r2SCAN+rVV10 predicts that a free-standing (100) slab of antipolar orthorhombic (Pbca) HfO2 with 7 cation layers (indices defined for lattice constants 10.0, 5.2, 5.0 Å, nothing adsorbed) (remark: not checked against measurements) has a polar displacement of the cations relative to the anions in the film's middle (in-plane magnitude) of 0.020 Å and a polar displacement of the cations relative to the anions in the film's middle (out-of-plane magnitude) of 0.001 Å.
DD-PBE0 on HSE06 geometries gives a Tc substitutional on Sn in rutile tin dioxide (P4_2/mnm) (charge 0, spin 3/2, about D2h symmetry, nucleus: Sn with 6 O at 2.06 to 2.07 Å, 3.71 Å from the atom with the most spin, mean of 4 alike, the lower in isotropic coupling's size of 2 such) (remark: the isotropic part lacks core polarization) an isotropic ¹¹⁹Sn hyperfine coupling a of -28.9 MHz and an axial ¹¹⁹Sn hyperfine coupling b (A∥ = a + 2b) of -1.71 MHz.
r2SCAN+rVV10 predicts that the band of the bend of GeH bonded to three Ge (10 modes per cell) at the reacting site before the step Ge-H* + SiMe3(NMe2) → Ge-SiMe3* + HNMe2 on H-terminated Ge(111) (one H per surface Ge atom) (supercell cross-section 1.2 nm²) has a harmonic wavenumber of the band's lowest mode of 559 cm-1 and a harmonic wavenumber of the band's highest mode of 574 cm-1.
HSE06+D3(BJ) predicts that an O dangling bond (backed by one Al) near the interface of amorphous Al2O3 on monolayer MoS2 (0.9 Å into the amorphous Al2O3 from interface 2, total charge 0, reaction: O-H → bare O + H on a nearby anion) (remark: one path at one site in one model; the atom ends bonded to another, not bare; not checked against measurements) has a reaction energy (final less initial state) of 3.39 eV.
DFT-r2SCAN gives the Nb-vacancy pair (Nb_{Zr}–V_{Zr}) in baddeleyite (zirconia) (lowest-energy structure taken separately for each charge) (remark: its two charges lie on unlike sites or axes; not checked against measurements) a transition level above valence band (-3/-4) of 4.04 eV, a pressure coefficient of the transition level's height above the valence band (-3/-4) of 33 meV/GPa and a pressure coefficient of the transition level's depth below the conduction band (-3/-4) of -32 meV/GPa.
HSE06 on r2SCAN geometries gives silicon on the aluminum sublattice at the Al-core 90° Shockley partial dislocation in aluminum arsenide (AlAs) (F-43m) (Burgers vector 1/6⟨112⟩, line along ⟨110⟩, glide plane (111), core structure: glide set, with the double-period reconstruction, one defect per 16.1 Å of line) (remark: the same calculation in r2SCAN missed its lab check in Si; includes the potential of a charged line, which depends on the cell) a binding energy to the dislocation (positive if they attract, Fermi level 0.94 eV above the valence band) of 1.16 eV and a binding energy to the dislocation (positive if they attract, Fermi level 1.68 eV above the valence band) of 1.16 eV.
DFT-r2SCAN gives interstitial Re in Ta2AlC (P6_3/mmc) a magnetic moment of Re of 0 μB, a relaxation volume of 13.7 Å³, a shortest Re-Al distance of 2.36 Å and a shortest Re-Ta distance of 2.65 Å.
DFT-HSE06 predicts that the Ge-O pair (Ge_{Y}–O_{i}) in C-type yttrium oxide (lowest-energy structure taken separately for each charge) (remark: the supercell may bias an open shell's anisotropy; not checked against measurements) has a transition level above the valence band top at a hydrostatic volume change of -1.5% (+2/+1) of 0.637 eV, a transition level above the valence band top at a hydrostatic volume change of +1.5% (+2/+1) of 0.711 eV, a transition level above the valence band top at -2% biaxial strain in the (001) plane in the most favourable orientation (+2/+1) of 0.675 eV, a transition level above the valence band top at +2% biaxial strain in the (001) plane in the most favourable orientation (+2/+1) of 0.678 eV, a transition level above the valence band top at -1% strain under uniaxial stress along [110] in the most favourable orientation (+2/+1) of 0.656 eV and a transition level above the valence band top at +1% strain under uniaxial stress along [110] in the most favourable orientation (+2/+1) of 0.686 eV.